First-principles data

AgAlSeS (space group No. 24)
functional: GGA-PBEsol
m$_{e}$*: 0.16 m0

Ca$_{2}$TiSnO$_{6}$ (space group No. 38)
functional: LDA+U
remark: doubtful
m$_{e}$*: 1.06 m0

indium gallium aluminum nitride InGaAl2N4 (space group P-42m, no. 111), -1.6% [001] uniaxial strain
functional: DFT-LDA
m$_{e}$*: 0.22 m0

Zn$_{2}$SnGeO$_{6}$ (space group No. 146)
functional: r2SCAN meta-GGA
m$_{e}$*: 0.23 m0

Sr$_{3}$CdF$_{8}$ (space group No. 221)
functional: GGA-PBE
m$_{e}$*: 0.59 m0

ordered Cd$_{0.2}$Zn$_{0.8}$Se (space group No. 119)
functional: PBE+D3
m$_{e}$*: 0.09 m0

ordered WSe$_{1.25}$Te$_{0.75}$ (space group No. 156), -1.5% uniaxial strain along [1-100], other dimensions held
functional: DFT-LDA
remark: doubtful
m$_{e}$*: 0.43 m0

TiZnCu2S4 (space group I-42m, tetragonal)
functional: r2SCAN meta-GGA
m$_{e}$*: 1.14 m0

4H-GeC (space group No. 186), +2% biaxial strain in the (0001) plane
functional: LDA+SOC
m$_{e}$*: 0.36 m0

ordered Hf$_{0.5}$Ti$_{0.5}$O$_{2}$ (space group No. 47)
functional: DFT-LDA
remark: doubtful
m$_{e}$*: 0.90 m0

Si2GeO6 (space group C222), -1% biaxial strain in the (100) plane
functional: PBE+D3(BJ)
m$_{e}$*: 0.54 m0

BaSnHfTiO$_{6}$ (space group No. 216)
functional: GGA-PBE
m$_{e}$*: 0.68 m0

Al$_{3}$As$_{2}$Sb (space group No. 119)
functional: PBE+D4
remark: doubtful
m$_{e}$*: 0.14 m0

AcCl$_{3}$ (space group No. 176)
functional: r2SCAN+D4
m$_{e}$*: 0.84 m0

Sr$_{2}$HfTiO$_{6}$ (space group No. 123)
functional: mBJ
remark: doubtful
m$_{e}$*: 0.93 m0

Ba$_{2}$ZnTeO$_{6}$ (space group No. 225), +2% biaxial strain in the (001) plane, other dimensions held
functional: BLYP
m$_{e}$*: 0.17 m0

Li$_{2}$NbSbO$_{6}$ (space group No. 146)
functional: PW91
remark: doubtful
m$_{e}$*: 0.84 m0

AgAuRe$_{2}$O$_{8}$ (space group No. 82)
functional: GGA-PBEsol
m$_{e}$*: 0.78 m0

Fe2BiAlO6 (space group R3, rhombohedral)
functional: GGA-PBE
m$_{e}$*: 1.73 m0

NaMnAs (space group No. 129), +2.4% biaxial strain in the (110) plane, other dimensions held
functional: GGA-PBEsol
remark: doubtful: the gap is so narrow that the bands may be inverted
m$_{e}$*: 1.82 m0

ZrO$_{2}$ (space group No. 29), +1.6% uniaxial strain along [001], other dimensions held
functional: GGA-PBE
remark: doubtful
m$_{e}$*: 1.91 m0

CdGeO$_{2}$ (space group No. 129)
functional: r2SCAN+rVV10
m$_{e}$*: 0.57 m0

In8TeSSe6 (space group Cm)
functional: r2SCAN meta-GGA
m$_{e}$*: 0.12 m0

CsKH$_{6}$SnO$_{6}$ (space group No. 146)
functional: r2SCAN meta-GGA
m$_{e}$*: 0.43 m0

2H-AlN, -1.6% uniaxial strain along [0001]
functional: DFT-LDA
m$_{e}$*: 0.32 m0

ScB$_{2}$N$_{3}$ (space group No. 42), on the lattice of AlB2N3
functional: rVV10
m$_{e}$*: 0.66 m0

MgZrS$_{3}$ (space group No. 1)
functional: AM05
m$_{e}$*: 0.57 m0

Hf$_{2}$ZrTiO$_{8}$ (space group No. 6)
functional: GGA-PBEsol
remark: doubtful
m$_{e}$*: 3.13 m0

PF4I (space group P4/nmm)
functional: GGA-PBE
m$_{e}$*: 0.53 m0

MgGeO$_{3}$ (space group No. 155)
functional: PBEsol+D3(BJ)
m$_{e}$*: 0.31 m0

Y$_{2}$ScGaN$_{4}$ (space group No. 166), -1.5% uniaxial strain along [1-100]
functional: mBJ
remark: doubtful
m$_{e}$*: 0.44 m0

CaTiO3 (space group P4mm)
functional: DFT-LDA
m$_{e}$*: 0.59 m0